Calculated properties

Q: What does PBEsol on r2SCAN+rVV10 geometries give for SrTiO3 perovskite ((001) film at +2% biaxial strain, space group Ima2, pseudocubic axes a ≤ b) (remark: not checked against measurements)?
A: The a-axis Born effective charge averaged over the O atoms is -2.92 e, the mean Born effective charge Z*_bb of O is -2.92 e and the mean Born effective charge Z*_cc of O is -3.20 e.

Q: What does PBEsol on r2SCAN+rVV10 geometries give for SrTiO3 perovskite (commensurate (001) film on CaRuO3, space group I4cm, indexed on the pseudocubic cell with a ≤ b) (remark: not checked against measurements)?
A: The a-axis Born effective charge averaged over the O atoms is -3.24 e, the mean Born effective charge Z*_bb of O is -3.24 e and the mean Born effective charge Z*_cc of O is -2.92 e.

Task: estimate the PBEsol on r2SCAN+rVV10 geometries result for rutile TiO2 with 1 Si for Ti in 8 formula units ((001) film at -2% biaxial strain, space group C2/m, the ideal rutile cell's axes a ≤ b) (remark: not checked against measurements).
Answer: a-axis Born effective charge averaged over the O atoms -2.99 e, mean Born effective charge Z*_bb of O -2.99 e and mean Born effective charge Z*_cc of O -3.47 e

Task: estimate the PBEsol on r2SCAN+rVV10 geometries result for oxygen-deficient Al-doped rutile TiO2 (2 Ti-site Al and 1 O vacancy in 16 f.u.) ((110) film commensurately strained to a MoO2 substrate, minimum-energy configuration among those examined, C2, ideal rutile axes ordered a ≤ b) (remark: not checked against measurements; the rutile cell can't hold a distortion that may lower it; for one orientation of the dopants).
Answer: a-axis Born effective charge averaged over the O atoms -2.53 e, mean Born effective charge Z*_bb of O -2.53 e and mean Born effective charge Z*_cc of O -3.41 e

Task: estimate the PBEsol on r2SCAN+rVV10 geometries result for oxygen-deficient Bi-doped rutile TiO2 (2 Ti-site Bi and 1 O vacancy in 16 f.u.) (minimum-energy configuration among those examined, no residual stress, sp. gr. Cm, rutile parent-cell axes (a ≤ b)) (remark: not checked against measurements; the rutile cell can't hold a distortion that may lower it).
Answer: a-axis Born effective charge averaged over the O atoms -3.02 e, mean Born effective charge Z*_bb of O -3.02 e and mean Born effective charge Z*_cc of O -3.57 e

Q: What does PBEsol on r2SCAN+rVV10 geometries give for Si-substituted rutile TiO2 (2 Si_Ti per 8-f.u. cell) (single SQS, zero stress, space group Cm, ideal rutile axes with a ≤ b) (remark: not checked against measurements)?
A: The a-axis Born effective charge averaged over the O atoms is -2.67 e, the mean Born effective charge Z*_bb of O is -2.67 e and the mean Born effective charge Z*_cc of O is -3.22 e.

Q: What does PBEsol on r2SCAN+rVV10 geometries give for perovskite CaTiO3 ((111) film at 0% biaxial strain, space group Pnma, pseudocubic axes a ≤ b ≤ c) (remark: not checked against measurements; its symmetry isn't settled)?
A: The a-axis Born effective charge averaged over the O atoms is -3.15 e, the mean Born effective charge Z*_bb of O is -3.14 e and the mean Born effective charge Z*_cc of O is -3.14 e.

Task: estimate the PBEsol on r2SCAN+rVV10 geometries result for (La, Ga) co-substituted perovskite SrTiO3 (1 La on Sr sites and 1 Ga on Ti sites per 8 formula units) (SG P1, 1 SQS cell, unstressed, pc axes a ≤ b ≤ c) (remark: not checked against measurements; its symmetry isn't settled).
Answer: a-axis Born effective charge averaged over the O atoms -3.09 e, mean Born effective charge Z*_bb of O -3.11 e and mean Born effective charge Z*_cc of O -3.12 e

Q: What does PBEsol on r2SCAN+rVV10 geometries give for a (110) superlattice of rock-salt MgO and BeO (3 and 1 cation planes in turn, stress-free, space group Pm, pseudocubic axes a ≤ b) (remark: not checked against measurements)?
A: The a-axis Born effective charge averaged over the O atoms is -1.94 e, the mean Born effective charge Z*_bb of O is -1.94 e and the mean Born effective charge Z*_cc of O is -1.92 e.

Q: What does PBEsol on r2SCAN+rVV10 geometries give for Ruddlesden-Popper-type Sr3Ti2O7 with 1 K and 1 Ta substituting for Sr and Ti, respectively, per 2 formula units (lowest arrangement found, stress-free, space group Amm2, the ideal Ruddlesden-Popper cell's axes a ≤ b) (remark: not checked against measurements)?
A: The a-axis Born effective charge averaged over the O atoms is -3.00 e, the mean Born effective charge Z*_bb of O is -3.00 e and the mean Born effective charge Z*_cc of O is -2.68 e.

Task: estimate the PBEsol on r2SCAN+rVV10 geometries result for oxygen-deficient Y-doped rutile TiO2 (2 Ti-site Y and 1 O vacancy in 8 f.u.) (lowest-energy arrangement considered, (101) film with in-plane lattice parameters fixed to those of IrO2, SG P1, axes as in ideal rutile) (remark: not checked against measurements; the rutile cell is partly reconstructed).
Answer: a-axis Born effective charge averaged over the O atoms -2.64 e, mean Born effective charge Z*_bb of O -2.61 e and mean Born effective charge Z*_cc of O -2.89 e

Q: What does PBEsol on r2SCAN+rVV10 geometries give for SrHfO3 perovskite (-2% biaxial strain in the (110) film plane, Pnma symmetry, axes of the pseudocubic cell with a ≤ b) (remark: not checked against measurements)?
A: The a-axis Born effective charge averaged over the O atoms is -2.74 e, the mean Born effective charge Z*_bb of O is -2.74 e and the mean Born effective charge Z*_cc of O is -2.75 e.